| compound | space group | case | method | remark | result |
|---|---|---|---|---|---|
| the reaction Ti(CH3C(CH2)CH3)Cl3* → TiCl3* + CH3C(CH2)CH3* on Al-terminated γ-TiAl(110) | - | - | harmonic transition-state theory on r²SCAN+rVV10//rev-vdW-DF2 | the same calculation in rev-vdW-DF2 missed its lab check on barriers; the energy of spin polarization is rev-vdW-DF2's; the slab's lower magnetic state isn't used | lg(k_rev/s⁻¹) at 300 °C, site-normalised, unit coverages 7.6 |
| p(2×2) asymmetric-dimer reconstruction of clean Si(100) | - | C atom (in C3H9OSi; bonded to 3 H and Si; one of 3 alike) of reacted SiMe3(OMe) (split into C3H9OSi (on Si) and CH3 (on Si)), adsorption density 0.85 nm⁻² | HSE06 ΔSCF on r²SCAN+rVV10 geometries | its lab check passed, but had no case like this; other products may be lower | C 1s core-level binding energy (CLBE, from the surface's pre-adsorption vacuum level, aligned to one measured peak) 289.16 eV |
| the gas-phase reaction MoOBr4 → MoBr4 + O | - | - | CCSD(T)//PBE0-D3(BJ) | not checked against measurements | molar enthalpy of reaction at 298 K 449.2 kJ mol⁻¹ |
| wurtzite AlN | P63mc | vacancy of Al, charge 0, spin 3/2, about C3v symmetry, nucleus: N with 3 Al at 1.86 to 1.88 Å, with the most spin, mean of 3 alike | r²SCAN on HSE06 geometries | - | e²Qq/h (¹⁴N) 4.56 MHz; Voronoi spin population of the atom 0.690 electrons |
| cleavage of the Si-N bond in Si(OH)3-N(SiH3)2 (Si3N4 cluster model) by aqueous HF in the presence of acetic acid | - | 1 M pre-complexed etchant, +3 explicit H2O, associative route | r²SCAN-D4/SMD//B3LYP-D4 | this method missed its lab check; the change with temperature is unreliable; ωB97M-V's Si-N barriers are far below those from measured etch rates | log10 of the Eyring rate constant per bond (s⁻¹) at 80 °C and 1 M preassociated etchant 3.0 |
| OH-terminated α-cristobalite SiO2(101) bearing 4.9 single Si–OH groups per square nanometer | - | O atom (in C9H17HfN2O3; bonded to 2 O) of the adsorbed product of the step O-Hf(C5H5)(NMe2)2* + O3 → O-Hf(NMe2)2(C5H5O3)* (earlier: HfCp(NMe2)3 binds at O-H and loses NMe2 as HNMe2), adsorption density 0.61 nm⁻² | r²SCAN+rVV10 | the product may have lower forms | shortest O–O bond 1.44 Å; longest O-O bond distance 1.45 Å; z − z(top heavy atom of the adsorbate-free surface) 3.0 Å |
| MoF6* + B* → MoF5* + BF* on Mo(110) predosed to 23.2 B per nm² | - | periodic surface cell of 1.12 square nanometres | r²SCAN+rVV10//rev-vdW-DF2 | this method puts whole depositions too far uphill; a ligand has nearly left the adsorbed molecule | reaction energy for separately adsorbed reactants and products -2.20 eV |
| substitutional N at the O site in low-density amorphous InGaZnO4 (ρ = 5.24 g/cm³) | - | charge +1, as N bonded to an O, with O bonded to In at 2.13 Å, In at 2.23 Å, and N bonded to Ga at 1.90 Å, In at 2.19 Å, In at 2.21 Å | r2SCAN | a learned potential made the glass | length of the O–N bond 1.554 Å; highest harmonic LVM wavenumber of the defect in a rigid host 781 cm⁻¹; Bader charge of that O -0.88 e; Bader charge of that N -0.95 e |
| cubic In2O3 | - | Cu_{In} center, In site with S6 symmetry, neutral charge state, 2 unpaired electrons, defect concentration 1×10²⁰ cm⁻³ | HSE06 (partly with r²SCAN force constants) + T-matrix and Boltzmann transport | the same calculation in r2SCAN missed its lab check; leaves out scattering by the defect's spin or reorientation | κ_lat(200 K) 20.6 W m-1 K-1; κ_lat(400 K) 9.00 W m-1 K-1; κ_lat(600 K) 6.07 W m-1 K-1 |
| gas-phase reaction RuOF2 → RuOF + F | - | - | a collision-limit estimate on ωB97M-V//PBE0-D3(BJ) with Lindemann falloff | not checked against measurements; a ground state's spin is unsure | upper bound on the rate constant as log10(k/s⁻¹), 300 °C, 100 Pa N2 -23.3 |
| gas-phase dissociation iPr-fmd⁺ (rearranged) → (CH3)2CHNCHN⁺ (rearranged) + iPr | - | parent molecule: the neutral radical of the N,N'-diisopropylformamidinato ligand | ωB97M-V//ωB97X-D3(BJ) | not checked against measurements | energy of dissociation at 0 K 3.93 eV |
| amorphous In-Ga oxide (In:Ga = 2:1) | - | O atom (neighbours Ga at 1.86 Å (which has 4 O), Ga at 1.88 Å (4 O), In at 2.08 Å (5 O); 1.87 Å from the defect) at an O vacancy (charge +2; the missing O was bonded to 3 In and 1 Ga; nearest metals Ga at 2.1 Å, In at 2.4 Å, In at 2.6 Å, Ga at 3.2 Å and In at 3.3 Å) | HSE06 ΔSCF on r²SCAN geometries | not checked against measurements; a learned potential made the glass; without the cell's charged background, about 0.2 eV higher per unit of positive charge | ΔBE(O 1s) relative to the O mean in the defect-free film 0.93 eV |
| Mn at the Ru(0001)/Si-terminated 3C-SiC(111) coincidence interface | - | area per solute 0.76 nm², supercell with 4:3 surface cells, rotation angle 30°, in-plane strains in SiC of 1.4% and 1.4% | r2SCAN | not checked against measurements; an idealized interface, with no sites tried inside the SiC; includes a transfer of charge that parted faces wouldn't have | solute free-surface segregation energy, SiC fracture surface vs bulk Ru substitutional site (negative if favourable) -0.12 eV |
| gaseous W(CO)4(SMe2) | - | name: tetracarbonyl(dimethyl sulfide)tungsten | ωB97M-V without VV10//ωB97X-D3(BJ) | not checked against measurements | orientationally averaged static electronic polarizability 24.2 Å^3 |
| the reaction TiCp(NH)Cl* → Ti(HCl)CpN* on N/Ti-terminated TiN(100) | - | - | harmonic transition-state theory on RPBE//rev-vdW-DF2 | probably too high; only an estimate, as no saddle converged | log10 k_f(200 °C) in s⁻¹ -42.5; log10 k_f(300 °C) in s⁻¹ -32.1; log10 k_f(400 °C) in s⁻¹ -24.7 |
| wurtzite AlN with Zn on 8.33% of the cation sites and Ti on 8.33% of the cation sites | - | (0001) film at +1% biaxial strain, one quasi-random Al40Zn4Ti4N48 cell | r²SCAN+rVV10 | not checked against measurements | lattice constant a 3.169 Å; c-axis lattice parameter 4.952 Å |
| gas-phase silylation Rh(C2H4)2(acac) + SiH4 → Rh(C2H4)2(SiH3) + Hacac | - | Hacac: acetylacetone (enol), acac: acetylacetonate | PW6B95-D3(BJ)//ωB97X-D3(BJ) | not checked against measurements | enthalpy change from reactants to products at 298 K 64.5 kJ mol⁻¹ |
| amorphous In-Ga-Zn-O (In:Ga:Zn = 2:2:1) | - | In atom (bonded to 5 O; 2.74 Å from the defect) at interstitial H (charge -1; as H on metal; nearest metals Ga at 1.6 Å, In at 2.7 Å, Zn at 2.8 Å, In at 3.1 Å and Ga at 3.5 Å) | LAK on r²SCAN geometries | such values missed their lab check, which had only other elements; a learned potential made the glass; usually not the lowest form at this charge; includes a lasting rearrangement of the glass | ¹¹⁵In C_Q 212 MHz |
| 6-atom Cu cluster on Ru(0001), with a full layer of H in fcc hollows | - | most favorable adsorption geometry found, cluster unreacted with the surface | PBEsol | the same calculation in r2SCAN+rVV10 missed its lab check | per-atom dissociation energy of the supported cluster into isolated adatoms 0.50 eV; E_(N−1) + E_1 − E_N (adsorbed clusters and isolated adatom) 0.66 eV; energy per atom above the bulk-metal reference 0.76 eV; E_b = (E_slab + n E_atom − E_cluster/slab)/n 3.32 eV; dissociation energy into adsorbed 3-atom and 3-atom clusters 0.37 eV |
| polar orthorhombic (Pca21) HfO2 with Gd on 6.25% of the cation sites and F on 3.12% of the anion sites | - | stress-free, one quasi-random Hf30Gd2O62F2 cell, single domain, axis 1 the long one and 3 along the polarization as counted from fluorite | LDA | not checked against measurements | piezoelectric charge coefficient (d33) -2.5 pm/V; piezoelectric charge coefficient (d31) -1.5 pm/V; piezoelectric charge coefficient (d32) -1.7 pm/V; piezoelectric charge coefficient (d15) -1.5 pm/V; piezoelectric charge coefficient (d24) 8.1 pm/V; clamped-film piezoelectric coefficient d33,f along c -3.60 pm/V |
| gaseous Sb(vinyl)2 | - | name: divinylantimony | ωB97X-D3(BJ) | - | E_ZPE 2.276 eV |
| amorphous In-Ga-Zn-O (In:Ga:Zn = 4:2:3) | - | O atom (bonded to 1 In and 3 Zn; 3.49 Å from the defect) at interstitial H (charge +1; as a hydroxyl; nearest metals Ga at 2.3 Å, Zn at 2.4 Å, Ga at 2.8 Å, In at 3.1 Å and Zn at 3.2 Å) | r2SCAN | such values missed their lab check; a learned potential made the glass | ¹⁷O quadrupole coupling constant (C_Q) 2.68 MHz; EFG tensor asymmetry 0.81 |
| InAs | F-43m, cubic | Sb solute atom at an In lattice site, coherent TB on (111),, rotation twin, q = 0 | HSE06 on r²SCAN geometries | not checked against measurements | E_seg at the site nearest the fault plane, negative for binding -0.027 eV; segregation energy at the lowest-energy site near the fault (negative = bound) -0.061 eV |
| amorphous In-Ga-Zn oxide (In:Ga:Zn = 3:1:1) | - | O atom (neighbours In at 2.05 Å (which has 5 O), In at 2.25 Å (5 O), In at 2.27 Å (5 O), In at 2.32 Å (6 O)), defect-free, quenched sample 1, 1 eV broadening, energy scale calibrated to ZnO's measured peak | r²SCAN with half a core hole | such values missed their lab check; a learned potential made the glass | O K-edge absorption onset at a cross section of 0.25 Mb 531.35 eV; center of gravity of the O K-edge absorption from 528 to 548 eV 538.22 eV; X-ray absorption peak energy E_p (O K edge, 1st of 3 peaks) 533.6 eV; energy of the 2nd of 3 maxima in the oxygen K-edge X-ray absorption spectrum 537.9 eV; hν at O K-edge XAS peak 3 of 3 545.7 eV |